Within PBEsol (partly with r²SCAN force constants) + T-matrix and Boltzmann transport, the Au interstitial in β-CSi (defects of charge +1, ignoring scattering from mobile carriers) (remark: the same calculation in r2SCAN missed its lab check on dopants that give free carriers; the defect's scattering is probably a little low; from a small supercell, whose images affect the defect strongly) is found to have a lattice thermal conductivity at 300 K for a defect concentration of 1 × 10¹⁷ cm⁻³ of 478 W/m-K, a 300 K lattice thermal conductivity at a defect density of 1E18 cm-3 of 448 W/m-K, a 300 K lattice thermal conductivity at a defect density of 1E19 cm-3 of 322 W/m-K and a κ<sub>L</sub> at 300 K with 1 × 10²⁰ defects/cm³ of 118 W/m-K.